Computed values

Crystal, Space group, Theory, Result
orthorhombic Br, "Cmce, no. 64", r2SCAN+rVV10, b-axis hole effective mass 1.2 m₀; hole eff. mass (c direction) 1.2 m₀; hole effective mass along [100] 3.7 m₀
CuCoAlO4, P4122, r2SCAN+U, formation energy -1.88 eV/atom